amorphous form of InGaZnO4, Zn atom (neighbours O at 1.91, 2.01 and 2.03 Å; H at 1.67 Å; nearest metal Zn at 2.98 Å; 1.67 Å from the defect) at interstitial H (charge -1; as H on metal; nearest metals Zn at 1.7 Å, Zn at 1.7 Å, Zn at 2.6 Å, Zn at 2.8 Å and Zn at 3.3 Å); HSE06 ΔSCF on r²SCAN geometries (remark: not checked against measurements; a learned potential made the glass; usually not the lowest form at this charge; includes a lasting rearrangement of the glass; without the cell's charged background, about 0.2 eV higher per unit of positive charge); Zn 2p binding energy relative to the average for zinc in the defect-free film -0.05 eV
amorphous SiO2 surface with an OH density of 4.1 nm⁻², reaction O-H* + Ta(NMe2)5 → O-Ta(NMe2)4* + HNMe2 (Ta(NMe2)5 = pentakis(dimethylamido)tantalum) at a full inhibitor layer of acetic acid (bound by AcOH + OH* → C2H3O2* + H2O; 3.4 per nm²), 1.45 nm² cell, gas at 10 Pa; transition-state theory on HSE06-D3(BJ)//r²SCAN+rVV10 (remark: not checked against measurements; one patch of a glass that a learned potential made; the slab has a lower form; with estimated vibrations); log10 of the net rate per site in s⁻¹ at 150 °C, ignoring competing reactions -18.5; log10 of the net rate per site in s⁻¹ at 250 °C, ignoring competing reactions -16.0; log10 of the net rate per site in s⁻¹ at 350 °C, ignoring competing reactions -14.2